First-principles data

When ordered Mg0.75Cd0.25S (space group Pmn2_1) is calculated with HSE, the ΔHf is -1.4 eV per atom.

We ran r²SCAN on CrBe3 (space group P6_3/mmc) (nonmagnetic calculation) and found that its ΔHf is 0.1 eV per atom.